DFT results

r2SCAN+U run on Tl2MoBr6 (space group C2/m, #12) finished: net magnetic moment μ = 0.0 Bohr magnetons per atom
r2SCAN run on Co3O4 (space group P63mc) finished: maximum local moment m_max = 2.35 μ_B, saturation magnetization = 0.00 T, energy of the lowest non-ferromagnetic order relative to the ferromagnetic state = -14 meV per magnetic atom [observed: Co3O4 (spinel, Fd-3m): ordered moment 3.4 μB (for Co, neutron diffraction)]
r2SCAN run on La2NiMn5O12 (space group Immm, #71) finished: ΔE_f = -2.4 eV/atom
r2SCAN run on K2B11C (space group P4mm, #99) finished: net magnetic moment μ = 0.0 Bohr magnetons per atom